First-principles data

When a freestanding hexagonal BN monolayer with one B atom replaced by Si and one H atom adsorbed next to it is calculated with hybrid DFT (HSE06) (remark: the carrier is lower when delocalised; the conduction band edge is a weakly bound state; such values missed their lab check), the (+1/0) level's depth below the conduction band minimum is 6.85 eV.
We ran DD-PBE0 on a substitutional fluorine impurity (F_O) in an amorphous oxide of In and Zn in the atomic ratio 1:3 (O site originally coordinated by three Zn at 1.95, 2.00 and 2.03 Å and one In at 2.05 Å) (remark: a learned potential made the glass; not checked against measurements; one site in one model; one of its charges may have a lower form; includes a lasting rearrangement of the glass) and found that its (+1/−1) level's depth below the conduction band minimum is -1.30 eV.
When a substitutional nitrogen impurity (N_O) in an amorphous oxide of Ga and Zn in the atomic ratio 1:2 (at an O site with original Ga–O bonds of 1.89 and 1.95 Å and Zn–O bonds of 2.09 and 2.15 Å) is calculated with HSE06 (relaxed in HSE06) (remark: a learned potential made the glass; not checked against measurements, and a related check on crystals missed; the RPA puts such levels lower in energy; one site in one model; may include the glass's own relaxation), the (+1/−1) level's depth below the conduction band minimum is 0.93 eV.
When sulfur-site chlorine in 2H-MoS2 in No. 194 is calculated with hybrid DFT (HSE06) (remark: this method missed its lab check), the (+1/0) level's depth below the conduction band minimum is 0.53 eV.
We ran hybrid DFT (HSE06) on the aluminum interstitial in monoclinic WO3 in No. 14 (remark: a lower state may be missing; a less sure level; may be too deep; the host's gap is unsure; this method missed its lab check) and found that its (+3/+2) level's depth below the conduction band minimum is 0.19 eV.
We ran HISS on oxygen vacancy in amorphous In–Ga–Sn–O (In:Ga:Sn = 4:1:1) (site mean) (remark: a learned potential made the glass; not checked against measurements; leaves out sites that trap nothing, so probably too deep for the whole film; some of its traps are shallow in r2SCAN, and may ionise in a larger cell) and found that its (+2/0) level's depth below the conduction band minimum is -0.25 eV, its trap depth below EC of the (+2/0) level, after any downhill migration hop in each charge state is -0.49 eV and its ε(+2/0) below the CBM, with both charge states at the same site is 0.02 eV.
When interstitial H in amorphous In-Hf-O with an In/Hf atomic ratio of 5/1 (independent structural model 1 with 155 atoms) is calculated with hybrid DFT (HSE06) (remark: a learned potential made the glass; not checked against measurements; the RPA puts such levels lower in energy), the energy below the CB edge at which the formation energies of the most stable +1 site and the most stable -1 site cross (hydride only for charge -1) is -1.07 eV and the EC − ε(+1/-1) with each charge state at its lowest-energy site is -0.67 eV.
We ran HSE06 (relaxed in HSE06) on a substitutional nitrogen impurity (N_O) in an amorphous oxide of In and Zn in the atomic ratio 5:1 (at the position of a host O atom formerly bound to In (2.04 Å), In (2.07 Å) and In (2.11 Å)) (remark: a learned potential made the glass; not checked against measurements, and a related check on crystals missed; one site in one model; includes a lasting rearrangement of the glass) and found that its (0/−1) level's depth below the conduction band minimum is -0.05 eV, its (+1/−1) level relative to the valence band maximum is 1.96 eV and its (0/−1) level relative to the valence band maximum is 1.95 eV.
We ran hybrid DFT (HSE06) on silicon-site bismuth in sinoite (Si2ON2) (remark: spin-orbit coupling matters here, and is left out; the host's gap may be too narrow; this method missed its lab check) and found that its (−1/−3) level's depth below the conduction band minimum is 0.97 eV.
When a substitutional fluorine impurity (F_O) in an amorphous oxide of Ga and Zn in the atomic ratio 2:1 (at the oxygen site bound to gallium at 1.82 and 1.95 Å and to zinc at 1.98 Å before defect formation) is calculated with DD-PBE0 (remark: a learned potential made the glass; not checked against measurements; one site in one model; includes a lasting rearrangement of the glass), the (+1/−1) level's depth below the conduction band minimum is 0.39 eV.
We ran HSE06 (relaxed in HSE06) on interstitial H in amorphous In-W-O with an In/W atomic ratio of 14/1 (site mean) (remark: a learned potential made the glass; not checked against measurements; the RPA puts such levels lower in energy; single trapped electrons weren't searched, and may be lower in hybrids; some of its traps are shallow in r2SCAN, and may ionise in a larger cell) and found that its (+1/−1) level's depth below the conduction band minimum is -0.79 eV and its trap depth below EC of the (+1/-1) level, after any downhill migration hop in each charge state is -0.79 eV.
When H interstitial in amorphous SnO2 (independent structural model 1 with 156 atoms) is calculated with DFT (r2SCAN) (remark: a learned potential made the glass; not checked against measurements; the RPA puts such levels lower in energy), the energy below the CB edge at which the formation energies of the most stable +1 site and the most stable -1 site cross (hydride only for charge -1) is -1.51 eV.
When H_i in a-In-Si-Zn-O (In:Si:Zn = 3:1:2) (independent structural model 2 with 145 atoms) is calculated with hybrid DFT (HSE06) (remark: a learned potential made the glass; not checked against measurements; the RPA puts such levels lower in energy), the energy below the CB edge at which the formation energies of the most stable +1 site and the most stable -1 site cross (hydride only for charge -1) is -0.71 eV and the EC − ε(+1/-1) with each charge state at its lowest-energy site is -0.55 eV.